Calculated properties

compound, symmetry, method, remark, result
hexagonal Sr2La3Si7, P-62m, r2SCAN, -, elastic modulus c11 119 GPa; elastic modulus c12 37.7 GPa; elastic modulus c13 46.3 GPa; elastic modulus c33 83.4 GPa; elastic modulus c44 28.2 GPa
monoclinic Sr2ZrMoO6, P21/c, r2SCAN+U, -, elastic modulus c46 0.6 GPa
Sc8SiTe3, Pm, r2SCAN, -, elastic modulus c46 0.8 GPa
tetragonal BaSrAu2, P4/mmm, r2SCAN, -, elastic modulus c11 63.1 GPa; elastic modulus c12 28.3 GPa; elastic modulus c13 28.2 GPa; elastic modulus c33 64.6 GPa; elastic modulus c44 15.5 GPa; elastic modulus c66 18.6 GPa
orthorhombic PbMn3(PO4)3, Imma, r2SCAN+U, -, elastic modulus c11 194 GPa; elastic modulus c12 80.4 GPa; elastic modulus c13 70.3 GPa; elastic modulus c22 159 GPa; elastic modulus c23 64.1 GPa; elastic modulus c33 186 GPa
BaPd3Si, Imma, r2SCAN, -, elastic modulus c11 129 GPa; elastic modulus c12 66.0 GPa; elastic modulus c13 83.1 GPa; elastic modulus c22 131 GPa; elastic modulus c23 88.4 GPa; elastic modulus c33 114 GPa
orthorhombic BaPd, Pnma, r2SCAN, -, elastic modulus c11 57.8 GPa; elastic modulus c12 27.2 GPa; elastic modulus c13 23.9 GPa; elastic modulus c22 49.6 GPa; elastic modulus c23 31.8 GPa; elastic modulus c33 48.9 GPa
rhombohedral YRu2RhGa4, R-3m, r2SCAN, -, elastic modulus c11 273 GPa; elastic modulus c12 121 GPa; elastic modulus c13 84.4 GPa; elastic modulus c33 156 GPa; elastic modulus c44 71.8 GPa; elastic modulus c14 -38.9 GPa
tetragonal PdCu2Al3, P4/mmm, r2SCAN, -, elastic modulus c11 168 GPa; elastic modulus c12 122 GPa; elastic modulus c13 139 GPa; elastic modulus c33 185 GPa; elastic modulus c44 107 GPa; elastic modulus c66 70.4 GPa
tetragonal SrGeN2, I-42d, r2SCAN, -, elastic modulus c11 277 GPa; elastic modulus c12 73.8 GPa; elastic modulus c13 86.9 GPa; elastic modulus c33 121 GPa; elastic modulus c44 78.8 GPa; elastic modulus c66 39.3 GPa
monoclinic MgNbO3F, C2/m, r2SCAN, -, elastic modulus c46 -11.0 GPa
Mn(SeO4)2, C2/m, r2SCAN+rVV10, -, elastic modulus c46 -3.2 GPa
monoclinic LaCoAl, C2/m, r2SCAN, -, elastic modulus c44 50.7 GPa; elastic modulus c55 26.8 GPa; elastic modulus c66 59.9 GPa; elastic modulus c15 5.1 GPa; elastic modulus c25 4.3 GPa; elastic modulus c35 -33.8 GPa
monoclinic C8H16N6S2, C2/c, r2SCAN+rVV10, -, elastic modulus c11 22.9 GPa; elastic modulus c12 8.6 GPa; elastic modulus c13 5.3 GPa; elastic modulus c22 18.3 GPa; elastic modulus c23 5.7 GPa; elastic modulus c33 16.7 GPa
orthorhombic CaAg, Cmcm, r2SCAN, -, elastic modulus c44 21.3 GPa; elastic modulus c55 22.0 GPa; elastic modulus c66 15.5 GPa
Ge8Se7S, P-1, r2SCAN+rVV10, -, elastic modulus c11 97.2 GPa; elastic modulus c12 17.4 GPa; elastic modulus c13 10.7 GPa; elastic modulus c22 71.5 GPa; elastic modulus c23 9.4 GPa; elastic modulus c33 48.4 GPa
triclinic PdAg4Au7, P-1, r2SCAN, -, elastic modulus c24 0.5 GPa; elastic modulus c25 11.7 GPa; elastic modulus c26 -0.2 GPa; elastic modulus c34 -1.7 GPa; elastic modulus c35 -1.2 GPa; elastic modulus c36 -0.6 GPa
tetragonal SrScSn, P4/nmm, r2SCAN, -, elastic modulus c11 81.5 GPa; elastic modulus c12 19.5 GPa; elastic modulus c13 24.1 GPa; elastic modulus c33 76.3 GPa; elastic modulus c44 26.3 GPa; elastic modulus c66 34.1 GPa
monoclinic AgGaTeS, Cc, r2SCAN+rVV10, -, elastic modulus c44 27.8 GPa; elastic modulus c55 24.7 GPa; elastic modulus c66 13.6 GPa; elastic modulus c15 -5.8 GPa; elastic modulus c25 4.0 GPa; elastic modulus c35 -2.3 GPa
orthorhombic Zr2TaIr3, Immm, r2SCAN, -, elastic modulus c44 121 GPa; elastic modulus c55 59.4 GPa; elastic modulus c66 107 GPa
Y3MgRhPt2Zn2, Amm2, r2SCAN, -, elastic modulus c44 31.1 GPa; elastic modulus c55 45.6 GPa; elastic modulus c66 48.5 GPa
orthorhombic Sc2Mg3Hf2, Cmmm, r2SCAN, elastically unstable, elastic modulus c11 125 GPa; elastic modulus c12 24.1 GPa; elastic modulus c13 27.1 GPa; elastic modulus c22 135 GPa; elastic modulus c23 3.7 GPa; elastic modulus c33 121 GPa
orthorhombic ScFeAl, Amm2, r2SCAN, -, elastic modulus c11 205 GPa; elastic modulus c12 44.3 GPa; elastic modulus c13 49.9 GPa; elastic modulus c22 218 GPa; elastic modulus c23 50.7 GPa; elastic modulus c33 212 GPa
SrCuIn2, Cmcm, r2SCAN, -, elastic modulus c44 22.8 GPa; elastic modulus c55 46.0 GPa; elastic modulus c66 21.0 GPa